compound & case & method & remark & reaction energy of the ligand's uptake [eV] \\
\hline
m-ZrO2(-111) fluorinated to 18.0 F per nm² & reaction Zr* + F* + HNMe2(g) → Zr(NMe2)* + HF(g) at a top Zr atom (originally bonded to 6 F; already out on the surface, 6.4 Å from its lattice site), in a rebuilt form of the surface, 1.33 nm² cell & HSE06-D3(BJ)//r2SCAN+rVV10 & not checked against measurements; includes a rearrangement of the surface; the surface has many rebuilt forms, and lower ones may exist; the surface is metastable, as it has a lower form & 0.72 \\